{"compound": "rhombohedral Bi2S3(0001) slab", "space_group": "R-3m", "method": "r2SCAN+rVV10", "surface energy [J/m²]": 0.14}
{"compound": "orthorhombic CaSb3O7", "space_group": "Pnma", "method": "r2SCAN", "magnetic moment per atom [Bohr magnetons per atom]": 0.00}
{"compound": "Sr5P8", "space_group": "C2/m", "method": "TASK", "calculated difference between the minimum direct gap and the fundamental gap with the TASK functional [eV]": 0.10}
{"compound": "orthorhombic Cu10LaBa", "space_group": "Pmmm", "method": "PBEsol", "volume [A^3/atom]": 15.6}
{"compound": "orthorhombic Cu2Ca3O5", "space_group": "Immm", "method": "r2SCAN", "maximum atomic magnetic moment μ_max [μB]": 0.48, "magnetization [T]": 0.00, "energy change from FM to the most stable non-FM ordering [meV per magnetic atom]": -85}
{"compound": "orthorhombic LaI2Br", "space_group": "Cmcm", "method": "r2SCAN+rVV10", "phonon thermal conductivity κph in the direction where it is highest, from the Boltzmann equation with r2SCAN at 300 K [W/m-K]": 2.48}
{"compound": "anti-rutile Ti2N", "method": "r2SCAN+DMFT at 600 K with no U on the anions", "DMFT optical spectral weight below 0.5 eV relative to band theory [%]": 92, "DMFT-calculated visible light transmission (VLT) through a 10 nm layer [%]": 25, "DMFT solar absorptance of a flat metal surface [%]": 47, "absorption coefficient at a wavelength of 633 nm from dynamical mean-field theory [per μm]": 58.5, "R(633 nm) from DMFT [%]": 51, "energy gap of the paramagnetic phase in the DMFT optical-response calculation [eV]": 0.0}
{"compound": "hexagonal PdMgTb", "space_group": "P-62m", "method": "r2SCAN", "ρ [g/cm³]": 7.42, "energy relative to competing phases [meV atom⁻¹]": -15, "total density of states (TDOS) at EF [per eV per atom]": 0.82}